{"formula": "Al2 Co3 Ti1", "sg": "Cmmm", "case": "neutral Al-site vacancy (site 2 of 3), cell size N_atoms = 36", "xc": "r2SCAN meta-GGA", "remark": "doubtful", "density of states within about 0.4 eV of the Fermi energy [states/eV per atom]": 0.384, "spin polarisation of the electronic states near the Fermi level [%]": 41.08, "net magnetic moment of the simulation cell (spin only) [μB]": 4.267, "largest on-site spin moment [μB]": 0.918}
{"formula": "SrLaNiO4", "sg": "Cmcm", "case": "Zr substituting for La, 1 in 4", "xc": "HISS", "density of states within about 0.4 eV of the Fermi energy [states/eV per atom]": 0.000, "net magnetic moment of the simulation cell (spin only) [μB]": 5, "largest on-site spin moment [μB]": 1.702}
{"formula": "Ir1 Ni4 Pd3 Si8", "sg": "Cm", "case": "neutral Pd-site vacancy (next to 2 Ni, 2 Pd and 6 Si), cell size N_atoms = 32", "xc": "optPBE-vdW", "density of states within about 0.4 eV of the Fermi energy [states/eV per atom]": 0.306}
{"formula": "Cu4 In2 Sb1 Sn1", "sg": "Pm", "xc": "GAM", "density of states within about 0.4 eV of the Fermi energy [states/eV per atom]": 0.354, "enthalpy of mixing ΔH_mix from the Pmc21 end members Cu2InSn and Cu2InSb [meV/atom]": 1.111}
{"formula": "D019 WCo3", "sg": "P63/mmc", "case": "Hf dopant on a W site, 1 in every 6 substituted", "xc": "r2SCAN meta-GGA", "density of states within about 0.4 eV of the Fermi energy [states/eV per atom]": 0.589, "spin polarisation of the electronic states near the Fermi level [%]": -10.59}
{"formula": "Ca1 Co2 N1 Si2", "sg": "I4/mmm", "case": "P dopant on a N site, 1 in every 5 substituted", "xc": "optPBE-vdW", "density of states within about 0.4 eV of the Fermi energy [states/eV per atom]": 0.424}
{"formula": "rock salt tantalum(IV) carbide", "case": "Bi dopant on a Ta site, 1 in every 27 substituted", "xc": "r²SCAN+SOC", "density of states within about 0.4 eV of the Fermi energy [states/eV per atom]": 0.259}
{"formula": "S8 Sn3 V1", "sg": "R-3m", "case": "Te dopant on a S site (next to 3 Sn), 1 in every 16 substituted", "xc": "r2SCAN meta-GGA", "density of states within about 0.4 eV of the Fermi energy [states/eV per atom]": 0.381, "spin polarisation of the electronic states near the Fermi level [%]": 54.82, "net magnetic moment of the simulation cell (spin only) [μB]": 2.004, "largest on-site spin moment [μB]": 1.451}
{"formula": "La2FeZnC", "sg": "P4/mmm", "case": "Ni substituting for Zn, 1 in 6", "xc": "MGGAC", "remark": "doubtful: the cells may be in different spin or electronic states, so their differences needn't come from the stated change", "density of states within about 0.4 eV of the Fermi energy [states/eV per atom]": 0.727}
{"formula": "Ag1 Cu4 Pd1 Sn2", "sg": "Pm", "case": "neutral Sn-site vacancy (site 2 of 2), cell size N_atoms = 32", "xc": "HSE06 hybrid DFT", "density of states within about 0.4 eV of the Fermi energy [states/eV per atom]": 0.255}
{"formula": "Ag1 In1 Ni2", "sg": "P-6m2", "case": "Hg dopant on an Ag site (site 2 of 3), 1 in every 9 substituted", "xc": "r²SCAN+SOC", "density of states within about 0.4 eV of the Fermi energy [states/eV per atom]": 0.895}
{"formula": "double perovskite Ba2FeWO6", "sg": "Fm-3m", "case": "Bi dopant on a Fe site, 1 in every 4 substituted", "xc": "TM", "density of states within about 0.4 eV of the Fermi energy [states/eV per atom]": 0.166, "spin polarisation of the electronic states near the Fermi level [%]": -98.71, "net magnetic moment of the simulation cell (spin only) [μB]": 11, "largest on-site spin moment [μB]": 3.538}
{"formula": "Hf4RhZn", "sg": "P4/mmm", "xc": "HSE06 hybrid DFT", "density of states within about 0.4 eV of the Fermi energy [states/eV per atom]": 0.469}
{"formula": "Ag1 Fe5 Ni1 Pt3", "sg": "Pmm2", "xc": "DFT (PBEsol)", "density of states within about 0.4 eV of the Fermi energy [states/eV per atom]": 0.773, "spin polarisation of the electronic states near the Fermi level [%]": -43.64, "largest on-site spin moment [μB]": 2.860}
{"formula": "Se10 Sn2 Ta1 Ti2", "sg": "P3m1", "case": "neutral Sn-site vacancy (site 1 of 2), cell size N_atoms = 45", "xc": "r²SCAN+D3(BJ)", "density of states within about 0.4 eV of the Fermi energy [states/eV per atom]": 0.470}
{"formula": "C6 Ti1 Zr5", "sg": "P-1", "case": "Cl dopant on a C site (next to 6 Zr), 1 in every 18 substituted", "xc": "DFT-LDA", "density of states within about 0.4 eV of the Fermi energy [states/eV per atom]": 0.200}
{"formula": "Se6 Ta1 Te2 W3", "sg": "P3m1", "case": "Sb dopant on a Te site (next to 3 Ta), 1 in every 6 substituted", "xc": "r2SCAN meta-GGA", "density of states within about 0.4 eV of the Fermi energy [states/eV per atom]": 0.220}
{"formula": "Al6 Co1 Fe2 Ru3", "sg": "Amm2", "xc": "MS-PBEl", "density of states within about 0.4 eV of the Fermi energy [states/eV per atom]": 0.385, "spin polarisation of the electronic states near the Fermi level [%]": -38.60, "largest on-site spin moment [μB]": 1.948}
{"formula": "Mg3Y4Ir", "sg": "P4/mmm", "case": "neutral Ir vacancy, 32-atom cell", "xc": "EV93", "density of states within about 0.4 eV of the Fermi energy [states/eV per atom]": 0.896}
{"formula": "Au1 Ni4 Yb1", "sg": "F-43m", "xc": "mBEEF", "remark": "4f moments left out", "density of states within about 0.4 eV of the Fermi energy [states/eV per atom]": 0.841, "spin polarisation of the electronic states near the Fermi level [%]": -53.40, "largest on-site spin moment [μB]": 0.572}
{"formula": "Al10 Cu2 Pt3", "sg": "I4/mmm", "case": "Co dopant on a Cu site, 1 in every 4 substituted", "xc": "r2SCAN meta-GGA", "density of states within about 0.4 eV of the Fermi energy [states/eV per atom]": 0.387}
{"formula": "As1 La2 Se1", "sg": "P4/mmm", "case": "Te dopant on a Se site, 1 in every 8 substituted", "xc": "HSE06 hybrid DFT", "density of states within about 0.4 eV of the Fermi energy [states/eV per atom]": 0.303}
{"formula": "Mg1 Ni4 Sc1", "sg": "F-43m", "case": "neutral Ni-site vacancy, cell size N_atoms = 24", "xc": "vdW-DF", "density of states within about 0.4 eV of the Fermi energy [states/eV per atom]": 0.876}
{"formula": "C2 Fe1 V5", "sg": "Pmn21", "xc": "DFT (PBEsol)", "density of states within about 0.4 eV of the Fermi energy [states/eV per atom]": 0.930, "enthalpy of mixing ΔH_mix from the Pnma end members V3C and Fe3C [meV/atom]": -15.22}
{"formula": "In3 Pd2", "sg": "P-3m1", "case": "Mn dopant on a Pd site, 1 in every 12 substituted", "xc": "DFT (PBEsol)", "remark": "doubtful", "density of states within about 0.4 eV of the Fermi energy [states/eV per atom]": 0.363, "spin polarisation of the electronic states near the Fermi level [%]": -10.73}
{"formula": "Ca2 Mg1 O6 Ru1", "sg": "C2/m", "case": "Sr dopant on a Mg site, 1 in every 4 substituted", "xc": "BEEF-vdW", "density of states within about 0.4 eV of the Fermi energy [states/eV per atom]": 0.340, "spin polarisation of the electronic states near the Fermi level [%]": 80.74, "net magnetic moment of the simulation cell (spin only) [μB]": 8, "largest on-site spin moment [μB]": 1.361}
{"formula": "TaZn2Ga4", "sg": "I4/mmm", "case": "neutral Ga interstitial, 28-atom cell", "xc": "HSE06 hybrid DFT", "density of states within about 0.4 eV of the Fermi energy [states/eV per atom]": 0.294}
{"formula": "Al1 Zn1 Zr2", "sg": "I4/mmm", "case": "Ga dopant on an Al site, 1 in every 8 substituted", "xc": "HISS", "density of states within about 0.4 eV of the Fermi energy [states/eV per atom]": 0.566}
{"formula": "CsCl-type IrAl", "xc": "LAK", "density of states within about 0.4 eV of the Fermi energy [states/eV per atom]": 0.285}
{"formula": "Sc8CN3S3", "sg": "R-3m", "case": "neutral S vacancy, 30-atom cell", "xc": "r²SCAN+D3(BJ)", "density of states within about 0.4 eV of the Fermi energy [states/eV per atom]": 0.387}
{"formula": "D022 tantalum trialuminide", "sg": "I4/mmm", "case": "Be dopant on an Al site (site 1 of 2), 3.7% Be doping", "xc": "HSE06 hybrid DFT", "density of states within about 0.4 eV of the Fermi energy [states/eV per atom]": 0.158}
{"formula": "Co3 Fe3 Hf4 Mn2", "sg": "P-1", "xc": "HISS", "density of states within about 0.4 eV of the Fermi energy [states/eV per atom]": 0.302, "spin polarisation of the electronic states near the Fermi level [%]": 22.43, "largest on-site spin moment [μB]": 3.464}